DFT results

- Ta5 V1 (Cmmm), +2.25% biaxial strain in the (010) plane: r2SCAN+SOC density of states within about 0.2 eV of the Fermi level 1.437 states/eV per atom
- Cu1 Hf1 Nb1 Ti1 (P4mm): DFT-PBEsol density of states within about 0.2 eV of the Fermi level 1.129 states/eV per atom, mean Fermi velocity 3.294 10⁵ m/s, Drude plasma energy (mean over directions) 5.056 eV, Drude plasma energy (in the basal plane) 5.387 eV, Drude plasma energy (along c) 4.318 eV, resistivity times mean free path, ρλ (mean over directions) 7.733 10⁻¹⁶ Ω m²